Crystal	Space group	Theory	Result
Na2Ho2B2TeO10	P2_1/c	r2SCAN	mean Bader basin volume (Na) 8.7 Å³; mean Bader basin volume (Ho) 12.9 Å³; mean Bader basin volume (B) 1.5 Å³; mean Bader basin volume (Te) 8.4 Å³; mean Bader basin volume (O) 14.8 Å³
Cr3(P2O7)2	P2_1/c	r2SCAN+U	mean Bader basin volume (Cr) 8.7 Å³; mean Bader basin volume (P) 2.8 Å³; mean Bader basin volume (O) 14.6 Å³
CsNpBr6	R-3m	r2SCAN+U	mean Bader basin volume (Cs) 41.0 Å³; mean Bader basin volume (Np) 18.4 Å³; mean Bader basin volume (Br) 41.9 Å³
AgInW2O8	C2/c	r2SCAN	mean Bader basin volume (Ag) 16.9 Å³; mean Bader basin volume (In) 11.5 Å³; mean Bader basin volume (W) 9.1 Å³; mean Bader basin volume (O) 12.9 Å³
VMo5	Cmmm	r2SCAN	mean Bader basin volume (V) 10.8 Å³; mean Bader basin volume (Mo) 16.1 Å³
LaSc2Ir9	R-3m	r2SCAN	mean Bader basin volume (La) 18.5 Å³; mean Bader basin volume (Sc) 10.8 Å³; mean Bader basin volume (Ir) 18.4 Å³
Ba10Bi4O3	I4/mmm	r2SCAN+rVV10	mean Bader basin volume (Ba) 29.3 Å³; mean Bader basin volume (Bi) 58.3 Å³; mean Bader basin volume (O) 16.3 Å³
AuIn5Te8	C2	r2SCAN+rVV10	mean Bader basin volume (Au) 29.4 Å³; mean Bader basin volume (In) 24.7 Å³; mean Bader basin volume (Te) 41.6 Å³
Mg3Cu2Ga4	C2/m	r2SCAN	mean Bader basin volume (Mg) 6.3 Å³; mean Bader basin volume (Cu) 20.7 Å³; mean Bader basin volume (Ga) 22.7 Å³
LiSr2InB4O10	P21/c	r2SCAN	mean Bader basin volume (Li) 3.2 Å³; mean Bader basin volume (Sr) 16.8 Å³; mean Bader basin volume (In) 11.2 Å³; mean Bader basin volume (B) 1.5 Å³; mean Bader basin volume (O) 15.0 Å³
Cs2LiIr(CN)6	Fm-3m	r2SCAN	mean Bader basin volume (Cs) 42.2 Å³; mean Bader basin volume (Li) 3.1 Å³; mean Bader basin volume (Ir) 14.1 Å³; mean Bader basin volume (C) 11.1 Å³; mean Bader basin volume (N) 22.5 Å³
RbKHgZnAs2	P3m1	r2SCAN+rVV10	mean Bader basin volume (Rb) 28.7 Å³; mean Bader basin volume (K) 21.6 Å³; mean Bader basin volume (Hg) 30.0 Å³; mean Bader basin volume (Zn) 21.8 Å³; mean Bader basin volume (As) 35.2 Å³